DFT results

When ordered Mg₀.₇₅Zn₀.₂₅S (space group P4̄3m, cubic) is calculated with r²SCAN, the G is 24 GPa and the Young modulus is 63 GPa. When NbFeSi₂ (space group Pbam, orthorhombic) is calculated with r²SCAN, the G is 125 GPa and the Young modulus is 303 GPa. When CuIrO₂ (space group P6₃/mmc, hexagonal) is calculated with r2SCAN+U, the G is 41 GPa and the Young modulus is 115 GPa. We ran r2SCAN+rVV10 on CsPt₃Ga₄ (space group P4/mmm, tetragonal) and found that its G is 15 GPa and its Young modulus is 40 GPa. When CaBPO5 (space group P3121) is calculated with r²SCAN, the G is 60 GPa and the Young modulus is 151 GPa. When Ta2Co3Ru (space group P63/mmc) is calculated with r²SCAN, the G is 66 GPa and the Young modulus is 180 GPa. We ran r2SCAN+rVV10 on Rb₂GdYO₄ (space group P2/m, monoclinic) and found that its G is 52 GPa and its Young modulus is 130 GPa. We ran PBEsol on Zr₃₀Ag₅In₁₂Ga (space group I422, tetragonal) and found that its G is 30 GPa and its Young modulus is 82 GPa. When CsTlTe (space group P2₁/m, monoclinic) is calculated with r²SCAN, the G is 4 GPa and the Young modulus is 11 GPa. When chalcopyrite CuBSe₂ (space group I4̄2d, tetragonal) is calculated with r2SCAN+rVV10, the G is 55 GPa and the Young modulus is 139 GPa. We ran r²SCAN on ThNiGe (space group P4/nmm, tetragonal) and found that its G is 42 GPa and its Young modulus is 111 GPa. When Pt4CuAg3 (space group P2/m) is calculated with r2SCAN+rVV10, the G is 65 GPa and the Young modulus is 177 GPa. We ran r2SCAN+rVV10 on Sr₃BiAs₃ (space group P2₁3, cubic) and found that its G is 23 GPa and its Young modulus is 57 GPa. We ran r2SCAN+rVV10 on Ga7As3O18 (space group P21/c) and found that its G is 107 GPa and its Young modulus is 278 GPa. We ran r2SCAN+rVV10 on RbCuSiTe₂Se (space group C222₁, orthorhombic) and found that its G is 10 GPa and its Young modulus is 25 GPa. We ran r2SCAN+rVV10 on scandium(III) selenide (Sc₂Se₃) (space group Fddd, orthorhombic) and found that its G is 37 GPa and its Young modulus is 91 GPa.